compound, symmetry, theory, remark, result
Ti₃Se₄, "C2/m, no. 12", TM, -, "near-Fermi-level density of states (DOS, window half-width ≈ 0.2 eV) 0.739 states/eV per atom; spin polarization near E_F 20.88 %"
CuAg2NbS3Te, Cc, optPBE-vdW, doubtful: it includes the strain energy of another functional's geometry, formation energy from the elements -0.51 eV/atom
HfPtSe₄, "P1, no. 1", r2SCAN+D3(BJ), -, average volume per atom 23.6 Å^3/atom
LiHf2Cl6, P-31m, WC+SOC, -, theoretical band gap 0.00 eV